Computed values

At the r²SCAN level, BiPdTeO6 (P-31c, #163) shows a separation of the two highest valence bands in the VBM spin channel of 1.17 eV.

At the r²SCAN level, Na3Np2NbN6 (P-1, #2) shows a separation of the two highest valence bands in the VBM spin channel of 0.00 eV.

At the r²SCAN level, Cs2Co3S4 (Ibam, #72) shows a separation of the two highest valence bands in the VBM spin channel of 0.07 eV.

At the r2SCAN+rVV10 level, TcICl3 (Cc, #9) shows a separation of the two highest valence bands in the VBM spin channel of 0.01 eV.